Calculations on Li$_{2}$Cl$_{3}$ [C2/m, no. 12] with r²SCAN yield a mass per unit volume of 2.09 g/cm^3, an energy above the lowest-energy combination of other phases of 20 meV atom⁻¹ and a cohesive energy per atom of 3.07 eV/atom.